crystal  functional  remark  gate insulator density ρ_ins [g/cm³]  high-frequency dielectric constant of the insulator
Ge₀.₈Ba₀.₂O₁.₈ in contact with GaN  r2SCAN meta-GGA  a learned potential made the glass  4.186  2.776
Ga₀.₆Nb₀.₄O₁.₉ in contact with 4H-SiC  r2SCAN meta-GGA  a learned potential made the glass  4.252  3.508
Hf₂La₂O₇ in contact with InGaP₂  r2SCAN meta-GGA  a learned potential made the glass; this method failed its lab check  7.391  4.081
Sr₀.₆Hf₀.₄O₁.₄ in contact with Si  r2SCAN meta-GGA  a learned potential made the glass; this method failed its lab check  6.041  3.359